BaPtGa3, (100)-oriented film, film thickness ~11 Å by GGA-PBEsol -> workfunction 3.61 eV
RhCo2Ni (P4mm, tetragonal), (110) surface plane, thickness t = 5.4 Å by HSE (remark: doubtful: the cells may be in different spin or electronic states, so their differences needn't come from the stated change) -> workfunction 4.42 eV